First-principles data

- In2Ga3As4Sb (Imm2): WC (remark: doubtful: it includes the strain energy of another functional's geometry) formation energy -0.22 eV per atom
- Ag4Tl4S6TeSe (P1): DFT (PBEsol) formation energy -0.13 eV per atom
- SrRuNiO6 (P312): DFT (PBEsol) formation energy -1.36 eV per atom
- V4Mn3Mo (Im-3m): rMS-RPBEl (remark: doubtful: it includes the strain energy of another functional's geometry) formation energy -0.19 eV per atom
- BaPb2S3 (P-3m1): hybrid DFT (HSE06) formation energy -1.14 eV per atom
- Ca2AgC (Cmcm): DFT (r2SCAN) formation energy 0.18 eV per atom
- Na2TlPS4 (I-42m): DFT (r2SCAN) formation energy -0.88 eV per atom
- Ba2SrAg (R3m): PET-MAD-S 1.6 (machine-learned potential) formation energy -0.06 eV per atom
- IrSn2Pb2 (Pnc2): SCAN+rVV10 (remark: doubtful: it includes the strain energy of another functional's geometry) formation energy -0.05 eV per atom
- MoSiC2 (R3m): DFT (PBEsol) formation energy 0.30 eV per atom
- Ta6PdRhPt4 (I4/mmm): hybrid DFT (HSE06) formation energy -0.68 eV per atom
- Co2Ni4Al9 (R3): TPSS (remark: doubtful: it includes the strain energy of another functional's geometry) formation energy -0.53 eV per atom
- YSc2Te4 (C2/m): hybrid DFT (HSE06) (remark: doubtful: it includes the strain energy of another functional's geometry) formation energy -1.51 eV per atom
- CaIn2SnBi2 (Pmc21): PET-MAD-S 1.6 (machine-learned potential) (remark: doubtful: it relaxed to a cell whose proportions differ from the given one's by over 8%) formation energy -0.22 eV per atom
- LaY2Ni2Au2 (P-1): DFT (PBEsol) formation energy -0.63 eV per atom
- HfZrTa2Se8 (C2/m): MACE-MPA-0 (machine-learned potential) (remark: doubtful: it includes the strain energy of another functional's geometry) formation energy -1.05 eV per atom
- In2TeS (Pmn21): hybrid DFT (HSE06) (remark: doubtful: it includes the strain energy of another functional's geometry) formation energy -0.46 eV per atom
- MnFe4Co6Ge (Imm2): PET-OMat-S (machine-learned potential) formation energy -0.10 eV per atom
- NiCu8 (I4/mmm): WC (remark: doubtful: it includes the strain energy of another functional's geometry) formation energy 0.01 eV per atom
- Hf4SnC2Se (P-6m2): optPBE-vdW (remark: doubtful: it includes the strain energy of another functional's geometry) formation energy -1.01 eV per atom
- Ti4NbN4 (I4/m): PET-OMat-S (machine-learned potential) formation energy -1.57 eV per atom
- MgAlGaO4 (Imma): hybrid DFT (HSE06) formation energy -2.70 eV per atom
- Co4Pd3Pt3Ni2 (P1): hybrid DFT (HSE06) (remark: doubtful: it includes the strain energy of another functional's geometry) formation energy -0.28 eV per atom
- Ti2V3Si4 (P21/c): SevenNet-0 (machine-learned potential) formation energy -0.71 eV per atom
- Hf2SnS4Se2 (Cm), two-dimensional structure, 1L: WC (remark: doubtful: it includes the strain energy of another functional's geometry) formation energy -1.11 eV per atom
- LaPtGe2 (Cmcm): rev-vdW-DF2 (remark: doubtful: it includes the strain energy of another functional's geometry) formation energy -0.89 eV per atom
- BiCoO3 (Pnma): DFT (PBEsol) formation energy -1.11 eV per atom
- Ga3AlSb2As2 (Amm2): DFT (LDA) (remark: doubtful: it includes the strain energy of another functional's geometry) formation energy -0.20 eV per atom
- SmCuSi (P63/mmc): DFT (r2SCAN) formation energy -0.56 eV per atom
- Rh2Al3 (P-3m1): rev-vdW-DF2 (remark: doubtful: it includes the strain energy of another functional's geometry) formation energy -0.78 eV per atom
- RaPo3 (P4/mbm): BEEF-vdW (remark: doubtful: it includes the strain energy of another functional's geometry) formation energy -0.74 eV per atom
- HfIr2Zn (Fm-3m): vdW-DF3-opt2 (remark: doubtful: it includes the strain energy of another functional's geometry) formation energy -0.72 eV per atom